DFT results

gas-phase dissociative electron attachment e⁻ + WMe4 → WMe3 + CH3⁻ | ωB97M-V//ωB97X-D3(BJ) (remark: not checked against measurements) | thermodynamic threshold energy at 0 K: 2.95 eV
the gas-phase dissociative ionization e⁻ + LaCl2Br → LaCl2 + Br⁺ + 2 e⁻ | ωB97M-V//ωB97X-D3(BJ) (remark: not checked against measurements) | thermodynamic threshold energy at 0 K: 16.39 eV
gas-phase electron-impact dissociative ionization e + IrO2(OH)2 → IrO2(OH)⁺ + OH + 2e | ωB97M-V//ωB97X-D3(BJ) (remark: not checked against measurements) | thermodynamic threshold energy at 0 K: 11.96 eV
the gas-phase dissociative electron attachment e⁻ + MoF4Cl2 → MoF3Cl2 + F⁻ | PBE0-D3(BJ)//ωB97X-D3(BJ) (remark: not checked against measurements) | thermodynamic threshold energy at 0 K: -0.09 eV
gas-phase dissociative electron attachment e⁻ + Ta(NtBu)(OH)2 → Ta(NtBu)(OH) + OH⁻ | PBE0-D3(BJ)//ωB97X-D3(BJ) (remark: not checked against measurements) | thermodynamic threshold energy at 0 K: 3.86 eV
the gas-phase ion-pair formation e⁻ + Hf(NH2)4 → Hf(NH2)3⁺ + NH2⁻ + e⁻ | CCSD(T)//ωB97X-D3(BJ) (remark: not checked against measurements) | thermodynamic threshold energy at 0 K: 9.68 eV
the gas-phase dissociative ionization e⁻ + PCl2(SH) → PCl(SH)⁺ + Cl + 2 e⁻ | CCSD(T)//ωB97X-D3(BJ) (remark: not checked against measurements) | thermodynamic threshold energy at 0 K: 11.11 eV
gas-phase ion-pair formation e⁻ + GeMe2(OMe) → GeMe2⁺ + OCH3⁻ + e⁻ | PBE0-D3(BJ)//ωB97X-D3(BJ) (remark: not checked against measurements) | thermodynamic threshold energy at 0 K: 8.96 eV
gas-phase dissociative attachment (e + C2F3Cl → CF2 + CFCl⁻), parent molecule: chlorotrifluoroethylene | CCSD(T)//ωB97X-D3(BJ) (remark: not checked against measurements) | thermodynamic threshold energy at 0 K: 2.44 eV
the gas-phase dissociative ionization e⁻ + GeHFCl → GeFCl + H⁺ + 2 e⁻ | r²SCAN-D4//ωB97X-D3(BJ) (remark: not checked against measurements) | thermodynamic threshold energy at 0 K: 14.89 eV
the gas-phase dissociative electron attachment e⁻ + COS → CS⁻ + O | ωB97M-V//ωB97X-D3(BJ) (remark: not checked against measurements) | thermodynamic threshold energy at 0 K: 6.91 eV
the gas-phase dissociative electron attachment e⁻ + Ga(NMe3) → Ga⁻ + NMe3 | CCSD(T)//ωB97X-D3(BJ) (remark: not checked against measurements; an atom's spin-orbit lowering may be too small) | thermodynamic threshold energy at 0 K: 0.25 eV
electron-induced fragmentation of gas-phase LaF into F⁺, a neutral lanthanum atom and 2 outgoing electrons | r²SCAN-D4//ωB97X-D3(BJ) (remark: not checked against measurements; includes a large, rough spin-orbit shift; an atom's spin-orbit lowering may be too small) | thermodynamic threshold energy at 0 K: 24.14 eV
e + IrHF → H + IrF+ + 2e (dissociative ionization, gas phase) | PBE0-D3(BJ)//ωB97X-D3(BJ) (remark: not checked against measurements; a ground state's spin is unsure) | thermodynamic threshold energy at 0 K: 12.20 eV
the gas-phase dissociative ionization e⁻ + SiCl(OH)3 → Si(OH)3 + Cl⁺ + 2 e⁻ | B2GP-PLYP-D3(BJ)//ωB97X-D3(BJ) (remark: not checked against measurements) | thermodynamic threshold energy at 0 K: 17.89 eV
the gas-phase dissociative electron attachment e⁻ + Mo(dmae) → Mo⁻ + dmae, dmae: 2-dimethylaminoethoxo | B2GP-PLYP-D3(BJ)//ωB97X-D3(BJ) (remark: not checked against measurements) | thermodynamic threshold energy at 0 K: 2.97 eV
e + GeOI → O + GeI+ + 2e (dissociative ionization, gas phase) | B2GP-PLYP-D3(BJ)//ωB97X-D3(BJ) (remark: not checked against measurements) | thermodynamic threshold energy at 0 K: 11.21 eV
YBr(NH2)⁻ formation by electron attachment to gas-phase YBr2(NH2) with loss of a neutral bromine atom | B2GP-PLYP-D3(BJ)//ωB97X-D3(BJ) (remark: not checked against measurements) | thermodynamic threshold energy at 0 K: 3.60 eV
gas-phase dissociative electron attachment e⁻ + C3F8 → i-C3F7 + F⁻, parent molecule: octafluoropropane | B2GP-PLYP-D3(BJ)//ωB97X-D3(BJ) (remark: not checked against measurements) | thermodynamic threshold energy at 0 K: 1.53 eV
the gas-phase dissociative electron attachment e⁻ + AlClBr2 → AlBr2 + Cl⁻ | B2GP-PLYP-D3(BJ)//ωB97X-D3(BJ) (remark: not checked against measurements) | thermodynamic threshold energy at 0 K: 1.31 eV
CFCl2⁻ formation by electron attachment to gas-phase CFCl3 with loss of a neutral chlorine atom | ωB97M-V//ωB97X-D3(BJ) (remark: not checked against measurements) | thermodynamic threshold energy at 0 K: 1.17 eV
gas-phase ion-pair formation e⁻ + SnMe2(NH2) → SnMe(NH2)⁺ + CH3⁻ + e⁻ | ωB97M-V//ωB97X-D3(BJ) (remark: not checked against measurements) | thermodynamic threshold energy at 0 K: 9.19 eV
the gas-phase dissociative electron attachment e⁻ + iPrCpH → C7H9⁻ (SMILES C[CH]C1=CC=CC1) + CH3, parent molecule: 1-isopropylcyclopentadiene | r²SCAN-D4//ωB97X-D3(BJ) (remark: not checked against measurements) | thermodynamic threshold energy at 0 K: 2.02 eV
the gas-phase dissociative electron attachment e⁻ + BF2(OH) → BF2 + OH⁻ | B2GP-PLYP-D3(BJ)//ωB97X-D3(BJ) (remark: not checked against measurements) | thermodynamic threshold energy at 0 K: 4.64 eV
gas-phase dissociative electron attachment e⁻ + TeH(SiMe3) → Te(SiMe3)⁻ + H | B2GP-PLYP-D3(BJ)//ωB97X-D3(BJ) (remark: not checked against measurements) | thermodynamic threshold energy at 0 K: 0.52 eV
gas-phase ion-pair formation e⁻ + BF3(SMe2) → BF3⁻ + Me2S⁺ + e⁻ | CCSD(T)//ωB97X-D3(BJ) (remark: not checked against measurements) | thermodynamic threshold energy at 0 K: 9.66 eV
gas-phase reaction e + CaI → Ca⁺ + I + 2e | CCSD(T)//ωB97X-D3(BJ) (remark: not checked against measurements) | thermodynamic threshold energy at 0 K: 8.78 eV
gas-phase dissociative ionization e⁻ + Se(vinyl) → Se + C2H3⁺ + 2 e⁻ | B2GP-PLYP-D3(BJ)//ωB97X-D3(BJ) (remark: not checked against measurements) | thermodynamic threshold energy at 0 K: 11.73 eV
gas-phase ion-pair formation e⁻ + SeHEt → SeH⁻ + C2H5⁺ + e⁻ | ωB97M-V//ωB97X-D3(BJ) (remark: not checked against measurements) | thermodynamic threshold energy at 0 K: 8.50 eV
gas-phase dissociative attachment (e + AlH3(NH3) → H + AlH2(NH3)⁻, anion made up of weakly associated fragments) | B2GP-PLYP-D3(BJ)//ωB97X-D3(BJ) (remark: not checked against measurements) | thermodynamic threshold energy at 0 K: 3.49 eV
the gas-phase dissociative electron attachment e⁻ + B(tBu)Cl2 → B(tBu)Cl + Cl⁻ | B2GP-PLYP-D3(BJ)//ωB97X-D3(BJ) (remark: not checked against measurements) | thermodynamic threshold energy at 0 K: 1.64 eV
the gas-phase dissociative ionization e⁻ + MnO2 → MnO + O⁺ + 2 e⁻ | PBE0-D3(BJ)//ωB97X-D3(BJ) (remark: not checked against measurements) | thermodynamic threshold energy at 0 K: 17.68 eV